Calculations on In3B3P5As (P3m1) (+2% uniaxial deformation along [0001], cell otherwise fixed) with GGA-PBE yield a density of states within about 0.4 eV of the Fermi energy of 0.134 states/eV per atom, a strain energy per atom of 5.182 meV/atom and a σ (uniaxial, tension positive) of 4.355 GPa. Calculations on NbNi9Ga2 (P4/mmm) (under biaxial strain of +1% in the (001) plane) with GGA-PBEsol (remark: doubtful: the average over energy may be far from the value at the Fermi level itself, and can even change the other way) yield a density of states within about 0.4 eV of the Fermi energy of 0.543 states/eV per atom. Calculations on Mn6FeNi7 (P4/mmm) with WC yield a density of states within about 0.4 eV of the Fermi energy of 0.880 states/eV per atom, a spin polarization near the Fermi level of -50.53 % and a largest on-site spin moment of 3.500 μ_B. With SCAN, we obtain for MnCu7Sb4 (Amm2) a density of states within about 0.4 eV of the Fermi energy of 0.347 states/eV per atom, a spin polarization near the Fermi level of -14.08 % and a largest on-site spin moment of 3.625 μ_B. With revPBE, we obtain for WMo6C7 (Cm) (+1% biaxial strain in the (100) plane) a density of states within about 0.4 eV of the Fermi energy of 0.227 states/eV per atom. Calculations on BiGaSe2Te (P3m1) (at 0.5 GPa) with MS2 yield a density of states within about 0.4 eV of the Fermi energy of 0.209 states/eV per atom. With GGA-PBEsol, we obtain for V3CB2 (Amm2) a density of states within about 0.4 eV of the Fermi energy of 0.582 states/eV per atom. With r²SCAN, we obtain for ZrCo6Ge6 (P6/mmm) a density of states within about 0.4 eV of the Fermi energy of 0.626 states/eV per atom. With r²SCAN+rVV10, we obtain for WMoS2Te2 (Pm) a density of states within about 0.4 eV of the Fermi energy of 0.274 states/eV per atom. With GGA-PBEsol, we obtain for Si6C5Ge (Cm) (under biaxial strain of -1.5% in the (010) plane) a density of states within about 0.4 eV of the Fermi energy of 0.100 states/eV per atom and a half-trace of the in-plane stress tensor (compression negative) of -7.117 GPa. With BLYP, we obtain for Na2Pd3Ni3Ge4 (P6/mmm) (+1% uniaxial strain along [0001]) a density of states within about 0.4 eV of the Fermi energy of 0.393 states/eV per atom. Calculations on Td-WTe2 (ε_[010] = +2%, uniaxial) with GGA-PBE yield a density of states within about 0.4 eV of the Fermi energy of 0.312 states/eV per atom.